compound	symmetry	case	method	remark	result
MoSi2	I4/mmm	antisite disorder, long-range order parameter 0.50, where 1 is ordered and 0 random	GGA-PBEsol	the lattice partly rebuilt itself on relaxing; a cell changed shape, which a film might not allow	RMS atomic displacement from lattice sites 0.50 angstrom; largest principal strain against the perfect crystal at equal volume (in any cell, uncertain by up to 2 points) 3.7 %
lone Cu ad-atom directly on TaC(100), with no layer in between	-	unreacted with the surface	RPBE	the same calculation in r2SCAN+rVV10 missed its lab check	binding energy relative to the free atom (positive = bound) 1.76 eV
alpha-quartz silica	-	pair made of a missing O atom and a F substitutional on O (VO–FO), in its lowest form at each charge	DD-r2SCAN	not checked against measurements	relaxation volume in charge state -1 with the Fermi level at the valence band maximum -13.0 Å³; relaxation volume in charge state -1 with the Fermi level at the conduction band minimum -33.7 Å³; change in formation energy per unit tensile biaxial strain in the (001) plane for charge state -1 with the Fermi level at the valence band maximum 35 meV/%; lowest slope of formation energy vs. tensile strain among defect orientations, uniaxial stress along [100], charge -1, Fermi level at the valence band maximum -10 meV/%; strain coefficient of the formation energy (tension positive) for uniaxial loading along [100] with free lateral relaxation, most positive over orientations, charge -1, Fermi level at EV 45 meV/%
cubic Mo (molybdenum)	Im-3m	free-standing (110) slab, 2.9 nm thick,, 13 atomic layers, with 7.1 N atoms/nm² adsorbed in an ordered layer on the top face	r²SCAN	-	N(EF) per atom of the conductor 0.571 states/(eV atom)
LiNbO3	R3c	LiNbO3-type structure, in hydrostatic tension	r²SCAN	-	stiffness of the softest long-wavelength acoustic mode at 4% mean linear strain -1.1 GPa
amorphous In-Ga-Zn oxide (In:Ga:Zn = 4:2:3)	-	O atom (bonded to 1 In, 1 Ga and 2 Zn at 1.85 to 2.28 Å), defect-free, quenched sample 5	HSE06 on r2SCAN geometries	such values missed their lab check; a learned potential made the glass	¹⁷O NMR quadrupolar coupling parameter C_Q 2.87 MHz
[HfCl6]²⁻ dianion in the aqueous phase	-	octahedral, singlet	B3LYP-D4/C-PCM with 12 explicit outer waters	-	average hafnium–chlorine bond length 2.494 angstrom; number of H-bonds donated to outer-shell waters 0.00; number of hydrogen bonds accepted from outer-sphere water molecules 7
clean copper (111) surface	-	reaction MoCl5 → MoCl5* (between the inhibitors) at a full inhibitor layer of acetic acid (bound by AcOH → C2H3O2* + ½ H2; 6.7 per nm²), less one molecule per cell,, 1.48 nm² cell	r2SCAN+rVV10	not checked against measurements; the inhibitors move aside, over an unknown barrier	ΔE, separated reactants → adsorbed products -2.54 eV
gaseous ZrCl(NH2)3	-	-	PBE0-D3(BJ)	-	coordination bond length Zr-Cl, central atom to ligand 2.391 angstrom; coordination bond length Zr-N, central atom to ligand 2.024 angstrom; q(Zr) of the central atom, IAO 1.46 e; Bader charge of the central Zr atom 2.45 e
β-gallium oxide	C2/m	Cu substitutional on Ga (CuGa), charge 0, spin 1, on the Ga site with 6 O at a mean 2.00 Å, about Cs symmetry, nucleus: Ga with 6 O at 1.94 to 2.08 Å, 3.07 Å from the atom with the most spin, mean of 2 alike	PBEsol on HSE06 geometries	the isotropic part lacks core polarization	isotropic hf interaction constant a of ⁶⁹Ga -14.1 MHz; b(⁶⁹Ga) (axial hf term, A∥ = a + 2b) 0.22 MHz
the product complex of the gas-phase protolysis Ru(EtCp)2 + CH3OH → Ru(CH3O)(EtCp) + EtCpH	-	singlet; EtCpH: 1-ethylcyclopentadiene	ωB97M-V//ωB97X-D3(BJ)	not checked against measurements	enthalpy relative to the separated reactants at 298 K 131.3 kJ/mol
third transition state in the aqueous cleavage of the Sn-O bond of Sn(OH)3-OSn(OH)3 (a cluster model of SnO2) by HF2⁻ with NH4⁺	-	3 further explicit waters, etchant at 1 mol/L, its parts already together, a path on which the metal first binds the new group; at this point: Sn-O breaks	B3LYP-D4/C-PCM	-	length of the Sn–O bond to the leaving group 3.243 angstrom; modulus of the imaginary frequency ωi 78 1/cm
the Σ3 (552)/(112)[1-10] asymmetric tilt grain boundary in CsCl-type RuAl	-	-	r2SCAN + Landauer transport	this method missed its lab check on pure metals' clean boundaries	resistance-area product 1.61 fΩ m²; average electron reflection coefficient, incident from the (552) grain 69.0 %; average electron reflection coefficient, incident from the (112) grain 68.8 %; Landauer–Büttiker conductance per unit area 0.4271 ×10¹⁵ S/m²
a-Ta2O5 (4.7 OH/nm²)	-	reaction MoCl5 → MoCl4* + Cl* at a full inhibitor layer of ethanol (bound by EtOH + OH* → C2H5O* + H2O; 4.7 per nm²), less one molecule per cell,, 1.27 nm² cell, gas at 10 Pa	transition-state theory on rev-vdW-DF2//r2SCAN+rVV10	not checked against measurements; from a constrained structure, not a true saddle; one patch of a glass that a learned potential made; other bonds change too; the product can fall back, so it assumes a further step that takes 1 s; the slab has a lower form; with estimated vibrations	log10 of the site-normalized net reaction rate in s⁻¹ at 250 °C, with competing channels neglected -13.6; log10 of the site-normalized net reaction rate in s⁻¹ at 400 °C, with competing channels neglected -13.5; log10 of the site-normalized net reaction rate in s⁻¹ at 550 °C, with competing channels neglected -13.4
process SiH3(OH)(g) + e⁻ → SiH2(OH)(g) + H⁺(g) + 2e⁻	-	-	B2GP-PLYP-D3(BJ)//ωB97X-D3(BJ)	not checked against measurements	thermochemical threshold Eth(0 K) 17.43 eV
MoO(NH)Cl3* → MoONCl3* + H* on the Mo/N-terminated β-Mo2N(001) surface	-	-	optB88-vdW//rev-vdW-DF2	this method puts whole depositions too far uphill	ΔE of reaction with adsorbates at infinite separation 0.64 eV
splitting of a free Si(SiCl3)Cl molecule into neutral Si(SiCl3) and Cl fragments	-	-	r2SCAN-D4//ωB97X-D3(BJ)	not checked against measurements	ΔE_diss(0 K) 4.08 eV
Si-Si bond cleavage in SiH2(OH)-SiH3 (a cluster model of silicon) by HF2⁻ in aqueous solution	-	3 further explicit waters, etchant at 1 mol/L, associative path	PBE0-D3(BJ)/SMD//B3LYP-D4	this method missed its lab check	ΔGRC relative to isolated reactants (T = 25 °C) 18.3 kJ/mol; Gibbs energy of activation Δ‡G for TS1 measured from the isolated reactants (formation of the Si-F bond, 25 °C) 58.0 kJ/mol; ΔG of the first intermediate (adduct) vs. separated reactants at 25 °C 34.0 kJ/mol; Gibbs free energy ΔG at 25 °C of the second transition state, in which the Si–Si bond breaks, referenced to infinitely separated reactants 63.5 kJ/mol; free energy of intermediate 2, with the bond cleaved and a new group on the centre, relative to the isolated reactants at 25 °C 55.7 kJ/mol; relative Gibbs energy of the third transition state (hydrogen transfer, 25 °C, separated reactants = 0) 55.0 kJ/mol
adsorbate-free Rh(111)	-	C atom (bonded to 3 H and Si; one of 3 alike) of intact adsorbed SiMe3(OMe), coverage 1.01 per nm²	RPBE ΔSCF on r2SCAN+rVV10 geometries	not checked against measurements	core-level C 1s binding-energy shift (relative to C bonded to 3 H and Si in gaseous SiMe3(OMe), after adding the adsorbate-free surface's work function) -0.96 eV
4H-SiC	P63mc	vacancy of C next to interstitial H, 4H polytype, charge -1, on the C site with 4 Si at 1.89 Å, atom: C with 4 Si at 1.85 to 1.90 Å, 2.6 Å from the defect	r2SCAN ΔSCF	such values missed their lab check	ΔEB(C 1s) relative to the same site in the perfect lattice -0.55 eV; ΔEB(C 1s) relative to the perfect-crystal C site average -0.53 eV; initial-state C 1s binding-energy shift with respect to the corresponding site in the pristine crystal -0.49 eV; final-state term of the C 1s CLS (referenced to the equivalent site in the defect-free bulk) -0.06 eV
uncovered (-111) face of HfO2 in the monoclinic phase	-	one impact of a neutral 5 eV O atom, incident along the normal, aimed at a point 0.1 Å from the highest Hf atom, on a line that passes 1.69 Å from O at the top and 0.10 Å from Hf 0.9 Å below the top, slab at 0 K, depths below the host's highest atom, negative above it	r2SCAN molecular dynamics	one trajectory, not a mean	depth of the impinging particle after 1.2 fs of simulation time -3.16 angstrom; depth of the impinging particle after 9.2 fs of simulation time -2.53 angstrom; depth of the impinging particle after 17.1 fs of simulation time -1.90 angstrom; depth of the impinging particle after 24.7 fs of simulation time -1.27 angstrom; depth of the impinging particle after 34.5 fs of simulation time -0.62 angstrom; depth of the impinging particle after 45.4 fs of simulation time -1.07 angstrom
porous organosilicate glass (SiCOH) with two methyl groups to three Si (modelled as Si27C18O45H54)	-	reaction Si-CH3 + H2 → Si-H + CH4 of one molecule with one Si-CH3 bond, at one 1.84 Å bond picked for a low transition state, with the attacked Si bonded to 3 O and 1 C, and the leaving C to 3 H and 1 Si at angles of 110°, 111° and 111° to the bond, at the transition state	r2SCAN+rVV10	the glass is a bond-switching model; other bonds change too	Bader atomic charge Q of the attacked silicon centre 3.19 e; Bader charge on the leaving C atom -0.52 e; Bader charge on the attacking H atom of the molecule -0.52 e; Bader effective charge of the H atom that undergoes transfer 0.10 e
the gas-phase abstraction Ga(CH3)3 + Cl → Ga(CH2)(CH3)2 + HCl	-	-	r2SCAN-D4//ωB97X-D3(BJ)	the same calculation in ωB97M-V missed its lab check on activation energies; the saddle lies below the separated products	ΔH‡(298 K) relative to separated reactants on the doublet surface -63.8 kJ/mol
aqueous-phase scission of the germanium–oxygen bond in GeCl2(OH)-OGeH3 (a molecular model for GeO2) by HCl	-	3 further explicit waters, etchant at 1 mol/L, its parts already together, associative path	r2SCAN-D4/SMD//B3LYP-D4	this method missed its lab check; in ωB97M-V/SMD it lies below a neighboring minimum, so is no barrier from that side	Gibbs energy ΔG of transition state 2 (transfer of hydrogen) relative to the infinitely separated reactants at 25 °C 25.4 kJ/mol
cubic MgO (magnesium oxide)	Fm-3m	C substitutional on O (CO), charge +3, spin 1/2, about Cs symmetry, nucleus: Mg with 5 O at 1.88 to 2.32 Å and 1 C at 1.97 Å, 1.97 Å from the atom with the most spin	HSE06	this charge is never the stable one	magnesium-25 quadrupole coupling constant eQV_zz/h 9.81 MHz; asymmetry parameter of the electric-field-gradient (EFG) tensor 0.52; Voronoi atomic spin population ρ 0.064 electrons; s-projected spin magnetization within the atom's PAW sphere 0.012 electrons; p-orbital spin population in the atom's PAW sphere 0.017 electrons; atomic d spin population ρd (PAW sphere) 0.011 electrons
the gas-phase reaction PMe2(OSiMe3) → PMe2 + OSiMe3	-	-	a collision-limit estimate on r2SCAN-D4//PBE0-D3(BJ)	not checked against measurements	maximum possible log10 k∞ at 200 °C, k∞ in s⁻¹ -23.2; maximum possible log10 k∞ at 300 °C, k∞ in s⁻¹ -15.7; maximum possible log10 k∞ at 400 °C, k∞ in s⁻¹ -10.4
tetragonal YAg2	I4/mmm	-	PBEsol + Boltzmann transport with electron-phonon scattering	the same calculation in r2SCAN missed its lab check on Hall coefficients for a constant mean free path	295 K ordinary Hall coeff. (low field, B along a, − for electrons, + for holes) -2.79 ×10⁻¹⁰ m³/C; ordinary weak-field Hall coefficient at 295 K with the field along the c axis (negative for electron-like carriers) 1.70 ×10⁻¹⁰ m³/C; ordinary Hall coefficient R0 in the weak-field limit at 295 K, averaged over directions (negative for electron-like carriers) -1.29 ×10⁻¹⁰ m³/C; phonon-limited Hall mobility at 295 K from direction-averaged transport coefficients 12 cm2/V·s
gaseous AlMe2(OSiMe3)⁺	-	doublet, cation of: dimethyl(trimethylsiloxo)aluminium	ωB97X-D3(BJ)	-	highest Hirshfeld spin density on any one methyl ligand 0.70; Hirshfeld spin population on the trimethylsiloxo ligand 0.04
gas-phase electron-impact dissociative ionization ReH + e⁻ → H⁺ + Re + 2e⁻	-	-	PBE0-D3(BJ)//ωB97X-D3(BJ)	not checked against measurements	thermochemical threshold Eth(0 K) 15.81 eV
dissociative electron attachment to gas-phase BH2(vinyl) yielding C2H3⁻ and neutral BH2	-	-	ωB97M-V//ωB97X-D3(BJ)	not checked against measurements	thermochemical threshold Eth(0 K) 4.37 eV
P substituting for Ti at the coincidence interface of C54 TiSi2(001) with Si-terminated 3C-SiC(111)	-	one solute atom per 0.59 nm², matched at 3:7 surface cells, rotated by 10.7°, SiC strained by 1.6% and 1%, with a the shortest axis and c the longest	r²SCAN	this method missed its lab check; an idealized interface, with no sites tried inside the SiC; the two sides sheared, so it depends on the coverage	Rice-Wang strengthening energy per solute atom (positive = strengthening, negative = embrittling), solute remaining on the TiSi2 surface -0.90 eV; change in work of separation per unit area, solute on the TiSi2 fracture surface -0.24 J/m2
a-InGaZnO4 at a low density of 5.24 g/cm³	-	H atom (neighbours Zn at 1.54 Å (which has 3 O); nearest O at 2.44 and 2.61 Å) at an O vacancy holding one H (charge -1; as H on metal; the missing O was bonded to 2 In and 2 Zn; nearest metals In at 1.7 Å, Zn at 1.8 Å, In at 2.1 Å, Zn at 2.3 Å and Ga at 3.4 Å)	HSE06 on r2SCAN geometries	such values missed their lab check, which had only other elements; a learned potential made the glass; it may ionize in a larger cell; metals trap two of the electrons, and in HSE06 such forms are almost never as stable as charge +1	²H quadrupole coupling constant C_Q 0.073 MHz; EFG tensor asymmetry 0.04